With HSE12s+SOC, we obtain for HfPt2Se5Te (space group P3m1) ((0001) biaxial strain, ε = +0.75%) a theoretical bandgap energy of 0.00 eV.

With DFT-PBEsol, we obtain for Sr2Ca3Ni2 (space group C2/m) (on the lattice of Sr2Ca3Pt2) a theoretical bandgap energy of 0.00 eV.

With GW (G0W0@r2SCAN), we obtain for C8H8OS2 (space group P-1) ((001) biaxial strain, ε = +1.5%) a theoretical bandgap energy of 4.02 eV.

Calculations on C4H8N2O2Se (space group P-1) (at 3 GPa) with HSE06+D3 yield a theoretical bandgap energy of 3.09 eV.